Calculated properties

Formula, Case, Theory, Remark, Result
bare (111)-oriented rhodium surface, "Cl atom (bonded to W) of intact adsorbed WOCl4, adsorption density 1.01 nm⁻²", RPBE ΔSCF on r²SCAN+rVV10 geometries, "not checked against measurements; partly dissociated, with a bond stretched by over 18%; at best metastable, as a reacted form is lower; a charge-transfer final state, so the main line may lie higher", ΔBE(Cl 2p3/2) vs. Cl bonded to W in WOCl4(g) (adsorbate-free surface work function Φ added) -2.85 eV
a-InGaZnO (In:Ga:Zn = 2:3:1), "Zn atom (bonded to 3 O; to 4 O without the defect; 3.19 Å from the defect) at interstitial H (charge -1; as a hydroxyl; nearest metals Ga at 2.3 Å, In at 2.8 Å, In at 2.8 Å, In at 2.9 Å and Ga at 2.9 Å)", HSE06 on r²SCAN geometries, "such values missed their lab check; a learned potential made the glass; metals trap two of the electrons, and in HSE06 such forms are almost never as stable as charge +1; includes a lasting rearrangement of the glass", ⁶⁷Zn quadrupole coupling constant (C_Q) 8.2 MHz
zincblende GaP, "Mo_Ga defect, N↑ − N↓ equivalent to 2 μB at q = +1 and 1 μB at q = 0", HSE06 hybrid DFT, such values missed their lab check, 0 K emission peak width (FWHM) for capture of a CBM electron by the +1 charge state 0.12 eV; full width at half maximum of the emission band at 0 K for hole capture at charge 0 0.12 eV
one Ti interstitial in porous carbon-doped oxide (SiCOH) with a methyl-to-Si ratio of 2/3, EF halfway between the valence and conduction band edges, DD-PBE0 on r²SCAN geometries, not checked against measurements; the glass is a bond-switching model; a higher charge may be more stable, thermodynamically stable charge state 2 e
gaseous ZnEt(OMe), name: ethyl(methoxo)zinc, binary-encounter-Bethe (BEB) theory on Hartree-Fock orbitals with an ωB97M-V threshold, this method missed its lab check, maximum total EI cross section 12.8 Å²
gaseous NiF(acac), name: (acetylacetonato)fluoronickel, G0W0@ωB97X-D3(BJ)//ωB97X-D3(BJ), not checked against measurements, "vertical ionization energy from occupied level 13 (counted from the HOMO, degenerate levels as one) 12.6 eV; vertical ionization energy from occupied level 14 (counted from the HOMO, degenerate levels as one) 12.8 eV; vertical ionization energy from occupied level 15 (counted from the HOMO, degenerate levels as one) 12.8 eV; vertical ionization energy from occupied level 16 (counted from the HOMO, degenerate levels as one) 13.3 eV; vertical ionization energy from occupied level 17 (counted from the HOMO, degenerate levels as one) 13.7 eV; vertical ionization energy from occupied level 18 (counted from the HOMO, degenerate levels as one) 13.7 eV"
gas-phase dissociation ScH(iPr)2⁺ → ScH(iPr) + iPr⁺, -, ωB97M-V//ωB97X-D3(BJ), "not checked against measurements; unsure, as CCSD(T) disagrees", E_diss at 0 K 2.89 eV
"Zr(NEtMe)4 adsorbed on Si(111), with one Cl on each top Si atom", 0.65 intact molecules per nm², r²SCAN+rVV10, "the gap nearly closes, so it's sensitive to the cell and method", shortest nonbonded H···Cl distance between adsorbate H and surface Cl 2.76 Å; largest Δr(Zr–N) upon adsorption 0.026 Å; largest Δr(C–H) upon adsorption -0.010 Å